Computed values

HISS gives Cu$_{2}$ZnSiSe$_{3}$S [#8] a theoretical HISS band gap of 2.27 eV and a theoretical difference between the lowest direct and fundamental band gaps (E$_{dir}$ − E$_{g}$) in HISS of 0.00 eV.